The (110) surface of Co2PdNi (space group Pmmm) (6.2 Å film) was studied in r2SCAN, where its magnetic moment per atom equals 1.27 Bohr magnetons per atom. Within PBEsol, a (100) slab of PtNi5 (space group C2/m) (film 12.2 angstroms in thickness) is found to have a magnetic moment per atom of 0.64 Bohr magnetons per atom. A (100) slab of CrMnB8 (space group C2/m) (film 5.4 angstroms in thickness) was studied in PBE, where its magnetic moment per atom equals 0.12 Bohr magnetons per atom. Within PBEsol, a (0001) slab of Pt2Ni (space group P-3m1) (film 6.5 angstroms in thickness) is found to have a magnetic moment per atom of 0.54 Bohr magnetons per atom. A (001) slab of α-Sr2VO4 (film 6.3 angstroms in thickness) was studied in PBEsol, where its magnetic moment per atom equals 0.10 Bohr magnetons per atom. Within PBE, IrPtO4 (space group Cmmm) is found to have a magnetic moment per atom of 0.04 Bohr magnetons per atom. Within PBE, a (100) slab of MoCrO4 (space group Cmmm) (film 6.5 angstroms in thickness) (remark: not the ground state) is found to have a magnetic moment per atom of 0.42 Bohr magnetons per atom. A (010) slab of CoNiB (space group Ima2) (film 7.4 angstroms in thickness) was studied in PBEsol, where its magnetic moment per atom equals 0.25 Bohr magnetons per atom. Within PBE, FeSb (iron monoantimonide) (space group P6_3/mmc) is found to have a magnetic moment per atom of 0.63 Bohr magnetons per atom. Within PBE, a (111) slab of Cu3Au-type PtNi3 (film 6.3 angstroms in thickness) is found to have a magnetic moment per atom of 0.69 Bohr magnetons per atom. Within PBE, Nb2CrFe (space group P4/mmm) is found to have a magnetic moment per atom of 0.07 Bohr magnetons per atom. Within PBE, a (001) film of Fe (about 10 Å thick, with Ru for the outermost Fe) is found to have a magnetic moment per atom of 1.83 Bohr magnetons per atom. A (010) slab of CoFe (space group Cmmm) (film 6.0 angstroms in thickness) was studied in PW91, where its magnetic moment per atom equals 2.21 Bohr magnetons per atom. HfVO4 (space group I-4m2) was studied in AM05, where its magnetic moment per atom equals 0.16 Bohr magnetons per atom. Within LDA, ZrFe6Si6 (space group P6/mmm) (remark: not the ground state) is found to have a magnetic moment per atom of 0.47 Bohr magnetons per atom. Within PBE, NiAs-type MnSb (space group P63/mmc) is found to have a magnetic moment per atom of 1.60 Bohr magnetons per atom. Measurements on it find a saturation moment per atom of 1.75 μB (0 K).